DFT results

Task: estimate the M11-L result for a zinc dopant on a gold site (Zn_{Au}) (next to 10 Mg) in Au₃Mg₅ in I4/mcm, no. 140 (16.7% Zn doping) (remark: doubtful).
Answer: N(E) within ~0.4 eV of EF 0.222 states/eV per atom

Q: What does GGA-PBEsol give for an aluminum dopant on a titanium site (Al_{Ti}) in MoSi2-type PdTi₂ in I4/mmm, no. 139 (1 out of 18)?
A: The N(E) within ~0.4 eV of EF is 0.801 states/eV per atom.

Q: What does GGA-PBEsol give for a gallium dopant on a silicon site (Ga_{Si}) in NiNbSi in P4/nmm, no. 129 (1 out of 8)?
A: The N(E) within ~0.4 eV of EF is 0.699 states/eV per atom.

Q: What does r2SCAN+SOC give for BiAg₆Mg in P6̄m2, no. 187?
A: The N(E) within ~0.4 eV of EF is 0.304 states/eV per atom.

Task: estimate the TM result for a neutral Au-on-Ag antisite in Au6Ag2Ge in Cmmm (27-atom cell) (remark: doubtful: the cells may differ in a second way, such as a distortion that only some of them made, so their differences needn't come from the stated change).
Answer: N(E) within ~0.4 eV of EF 0.302 states/eV per atom

Q: What does HSE give for O substituting for N (next to 3 Hf and 3 Ti) in HfZrTi2N4 in R-3m (25% O)?
A: The N(E) within ~0.4 eV of EF is 0.327 states/eV per atom.

Task: estimate the HISS result for a neutral vacancy on the tantalum sublattice (V_{Ta}) in CoIrTa₄ in P4/mcc, no. 124 (simulation box of 24 atoms).
Answer: N(E) within ~0.4 eV of EF 0.578 states/eV per atom

Q: What does r2SCAN+D3(BJ)-ATM give for ThSi2-type YSi2 in I41/amd?
A: The N(E) within ~0.4 eV of EF is 0.413 states/eV per atom.

Task: estimate the GGA-PBEsol result for a neutral Au vacancy (site 3 of 3) in La2Au4GaSi3 in P-4m2 (30-atom cell).
Answer: N(E) within ~0.4 eV of EF 0.396 states/eV per atom

Task: estimate the WC result for cubic V₃Si.
Answer: N(E) within ~0.4 eV of EF 1.264 states/eV per atom

Q: What does optB88-vdW give for Ir₆Sc₂B in Fm3̄m, no. 225 (remark: doubtful)?
A: The N(E) within ~0.4 eV of EF is 0.457 states/eV per atom.

Task: estimate the SCAN+rVV10 result for a neutral zirconium-on-aluminum antisite (Zr_{Al}) (site 2 of 2) in Al₃ZrHf₁₂ in P4/mmm, no. 123 (simulation box of 32 atoms).
Answer: N(E) within ~0.4 eV of EF 1.032 states/eV per atom

Task: estimate the rev-vdW-DF2 result for a neutral vacancy on the zirconium sublattice (V_{Zr}) in GaIrZr₄ in P4/mcc, no. 124 (simulation box of 24 atoms).
Answer: N(E) within ~0.4 eV of EF 1.154 states/eV per atom

Task: estimate the DFT-LDA result for a neutral vacancy on the selenium sublattice (V_{Se}) in Sc₄As₃Se in Cmmm, no. 65 (simulation box of 32 atoms).
Answer: N(E) within ~0.4 eV of EF 0.334 states/eV per atom

Q: What does SCAN give for W substituting for Pt in Pt2Al3 in P-3m1 (1 in 18)?
A: The N(E) within ~0.4 eV of EF is 0.287 states/eV per atom.

Q: What does OFR2 give for Au4In3Sb3 in P3m1?
A: The N(E) within ~0.4 eV of EF is 0.402 states/eV per atom.